Computed values

r²SCAN+rVV10 run on Pt(111) on BN(110) (zinc blende structure) (remark: this method failed its lab check) finished: work of interfacial separation per unit area = 1.72 J/m², work of adhesion (capped at twice the metal surface energy) = 1.72 J/m², contact angle (CA) = 100 °
DFT-r2SCAN run on Mg substituting for Ga or In at the TiN(001)/In0.5Ga0.5As(001) interface, 0.72 x 10^14 cm^-2 (remark: the Fermi level reaches a band edge; includes band bending; an idealized interface; this method failed its lab check on Si and Ge) finished: n-SBH shift relative to the undoped interface = 0.58 eV
DFT-HSE06 run on F-43m GaSb(110) on I-42d ZnSnAs2(110) (remark: not checked against measurements) finished: VBO (film relative to the substrate) = 0.56 eV, CBO (film relative to the substrate) = 0.55 eV
r²SCAN+rVV10 with HSE06 band edges run on monolayer HfS2 on a Ru (0001) electrode (remark: this method failed a lab check: a barrier's change between two contacts, against spectra) finished: n-type SBH = 0.332 eV, p-type SBH = 1.721 eV